When Cd$_4$S$_2$SeTe (space group Pm) is calculated with PBE+D3(BJ) (remark: doubtful: the gap is so narrow that the bands may be inverted), the mean electron effective mass is 0.07 m_e.
When Cd2SnSiN4 (space group Pc) (+3% shear strain between [010] and [001]) is calculated with r2SCAN+rVV10, the mean electron effective mass is 0.15 m_e.
We ran PBEsol on AlCuAsCl (space group R3m) (+2.4% equibiaxial strain in (0001)) and found that its mean electron effective mass is 0.18 m_e.
We ran PBE on InGa$_5$N$_6$ (space group P3m1) (+1% equibiaxial strain in (0001)) and found that its mean electron effective mass is 0.11 m_e.
When Ga$_3$InP$_4$ (space group R3m) (+0.8% equibiaxial strain in (11$\bar{2}$0)) is calculated with PBE, the mean electron effective mass is 0.10 m_e.
We ran PBEsol on Sc$_3$GaN$_4$ (space group P$\bar{4}$3m) and found that its mean electron effective mass is 0.36 m_e.
When Sb2Ga2PAs3 (space group Pm) is calculated with r2SCAN (remark: doubtful), the mean electron effective mass is 0.78 m_e.
We ran PBE on a sheet of Bi$_2$BrICl$_4$ and found that its mean electron effective mass is 0.67 m_e.
When NbTaCs$_2$O$_6$ (space group Pmm2) (-3.6% biaxial strain parallel to (001), zero out-of-plane strain) is calculated with PBE (remark: doubtful), the mean electron effective mass is 0.54 m_e.
When 2H-tungsten diselenide (space group P6$_3$/mmc) (-3% biaxial strain parallel to (0001), zero out-of-plane strain) is calculated with PBEsol, the mean electron effective mass is 0.36 m_e.
We ran PBE+U on H$_4$MgO$_2$BrCl (space group Cm) and found that its mean electron effective mass is 0.40 m_e.
We ran PBEsol on BaSrHfSnO6 (space group P42/mmc) and found that its mean electron effective mass is 0.34 m_e.
We ran LDA (VWN) on Al$_2$MgSiO$_6$ (space group P$\bar{3}$m1) (+3% biaxial strain parallel to (0001), zero out-of-plane strain) and found that its mean electron effective mass is 0.43 m_e.
When InScSe$_2$Te (space group R3m) is calculated with r2SCAN+rVV10, the mean electron effective mass is 0.43 m_e.
We ran rSCAN on ScInO$_3$ (space group C2/m) and found that its mean electron effective mass is 0.43 m_e.
When Mg2SnZnO4 (space group I4mm) is calculated with PBEsol, the mean electron effective mass is 0.31 m_e.
When barium germanate (space group P6$_3$mc) is calculated with LDA, the mean electron effective mass is 0.35 m_e.
When trisulfur dichloride (space group P2$_1$/c) is calculated with PBE+D3(BJ) (remark: doubtful), the mean electron effective mass is 0.92 m_e.
When W$_4$Se$_7$Te (space group Cm) is calculated with LDA (remark: doubtful: the k-points may have missed a band edge, or a crossing of bands), the mean electron effective mass is 0.44 m_e.
We ran GFN1-xTB (tight binding) on CuAg$_3$I$_4$ (space group P$\bar{4}$3m) (+0.8% equibiaxial strain in (110)) and found that its mean electron effective mass is 0.31 m_e.
We ran PBE on trigonal lithium niobate (remark: doubtful) and found that its mean electron effective mass is 1.41 m_e.
We ran rev-vdW-DF2 on lead(II) sulfide (space group Cmcm) (constrained to the SnS lattice) and found that its mean electron effective mass is 0.20 m_e. Experiment gives PbS (Fm-3m) an electron mass of 0.16 m_e (300 K, n-type, 1-17e17 cm-3, apparent Faraday mass assuming spherical energy surfaces, Faraday rotation).
We ran PBEsol+D3(BJ) on KCsH$_4$SO$_5$ (space group Cm) and found that its mean electron effective mass is 0.99 m_e.
When Zn$_3$Mg$_2$O$_5$ (space group I$\bar{4}$m2) (-0.75% uniaxial deformation along [001]) is calculated with LDA, the mean electron effective mass is 0.23 m_e.
We ran PBEsol on KLiH2S2 (space group P-4m2, No. 115) (at 16 GPa) and found that its mean electron effective mass is 0.26 m_e.
When LuBiAl2O6 (space group R3) is calculated with mBJ, the mean electron effective mass is 0.50 m_e.
When Mg$_2$SeTe (space group R3m) is calculated with rev-vdW-DF2, the mean electron effective mass is 0.19 m_e.
When phenacite-type germanium nitride (+2% biaxial strain parallel to (0001), zero out-of-plane strain) is calculated with BLYP, the mean electron effective mass is 0.19 m_e.
When a sheet of WSeTe (+1% in-plane biaxial strain) is calculated with PBEsol, the mean electron effective mass is 0.35 m_e.
When Zn$_3$CdS$_2$Se$_2$ (space group Cmm2) (+2.4% equibiaxial strain in (100)) is calculated with PBEsol+D3, the mean electron effective mass is 0.12 m_e.
When Al$_8$As$_7$Sb (space group Pm) (-2.4% uniaxial deformation along [010]) is calculated with TPSS, the mean electron effective mass is 0.31 m_e.
When TiGeO4 (space group F-43m) is calculated with PBE (remark: doubtful), the mean electron effective mass is 3.34 m_e.